{"formula": "tetragonal ordered Rb0.5K0.5Br0.5I0.5", "sg": "P4/mmm, tetragonal", "case": "-0.8% (110) biaxial strain", "xc": "PET-OMat-S+D3(BJ) (machine-learned potential)", "strain-induced change in total energy [meV per atom]": 0.606, "mean in-plane normal stress in the tension-positive convention [GPa]": -0.298}
{"formula": "A15 trimolybdenum silicide", "sg": "Pm-3n, cubic", "case": "-1.5% (001) biaxial strain", "xc": "PET-OMAD-S (machine-learned potential)", "strain-induced change in total energy [meV per atom]": 11.43, "mean in-plane normal stress in the tension-positive convention [GPa]": -8.717}
{"formula": "rhombohedral ordered Cd0.625Hg0.375Se0.75Te0.25", "sg": "R3m, rhombohedral", "case": "-1.5% [1-100] uniaxial strain", "xc": "Stillinger-Weber (force field)", "strain-induced change in total energy [meV per atom]": 1.243, "uniaxial stress σ (positive in tension) [GPa]": -0.878}
{"formula": "rhombohedral TaLa2MgO6", "sg": "R-3, rhombohedral", "case": "-3% (11-20) biaxial strain", "xc": "PET-MAD-S 1.6 (machine-learned potential)", "strain-induced change in total energy [meV per atom]": 19.39, "mean in-plane normal stress in the tension-positive convention [GPa]": -8.729}
{"formula": "trigonal RhLiCs2F6", "sg": "P-3m1, trigonal", "case": "-2% [11-20] uniaxial strain", "xc": "PET-MAD-S 1.6 (machine-learned potential)", "strain-induced change in total energy [meV per atom]": 0.863, "uniaxial stress σ (positive in tension) [GPa]": -0.824}
{"formula": "wolframite-type scandium tantalate", "sg": "P2/c, monoclinic", "case": "+2.4% strain along [010], no Poisson relaxation", "xc": "r2SCAN meta-GGA", "strain-induced change in total energy [meV per atom]": 4.894, "uniaxial stress σ (positive in tension) [GPa]": 6.022}
{"formula": "rhombohedral CuCo3Nb2", "sg": "R-3m, rhombohedral", "case": "+1% (10-10) biaxial strain", "xc": "SevenNet-0 (machine-learned potential)", "strain-induced change in total energy [meV per atom]": 2.148, "mean in-plane normal stress in the tension-positive convention [GPa]": 2.583}
{"formula": "tetragonal Cu2BaO2", "sg": "I4_1/amd, tetragonal", "case": "+2% [001] uniaxial strain", "xc": "r2SCAN meta-GGA", "strain-induced change in total energy [meV per atom]": 1.821, "uniaxial stress σ (positive in tension) [GPa]": 1.801}
{"formula": "hexagonal GaNiSc", "sg": "P-62m, hexagonal", "case": "+3% [1-100] uniaxial strain", "xc": "r2SCAN meta-GGA", "remark": "doubtful", "strain-induced change in total energy [meV per atom]": 5.138}
{"formula": "PtZn7", "sg": "Fm-3m", "case": "+0.5% biaxial strain in the (110) plane", "xc": "r2SCAN meta-GGA", "remark": "doubtful: the k-mesh, or the interpolation on it, may be too coarse", "strain-induced change in total energy [meV per atom]": 0.300, "mean in-plane normal stress in the tension-positive convention [GPa]": 0.884}
{"formula": "UNi4In", "sg": "F-43m", "case": "+1.5% uniaxial strain along [110], other dimensions held", "xc": "SevenNet-0 (machine-learned potential)", "strain-induced change in total energy [meV per atom]": 1.825, "uniaxial stress σ (positive in tension) [GPa]": 2.679}
{"formula": "Si4Ge3Sn", "sg": "Pmm2", "case": "+4.5% biaxial strain in the (010) plane, other dimensions held", "xc": "GFN1-xTB (tight binding)", "strain-induced change in total energy [meV per atom]": 44.69, "mean in-plane normal stress in the tension-positive convention [GPa]": 5.751}